First-principles data

1. protolysis reaction AlH(CH3)2(g) + HN(CH3)2(g) → Al(N(CH3)2)(CH3)2(g) + H2(g): transition-state theory with Eckart tunneling on PW6B95-D3(BJ)//ωB97X-D3(BJ) (remark: the same calculation in ωB97M-V missed its lab check on rates) log10(k∞/cm³ molecule⁻¹ s⁻¹) at 100 °C -14.5, log10(k∞/cm³ molecule⁻¹ s⁻¹) at 200 °C -14.5, log10(k∞/cm³ molecule⁻¹ s⁻¹) at 300 °C -14.5, log10(k∞/cm³ molecule⁻¹ s⁻¹) at 400 °C -14.5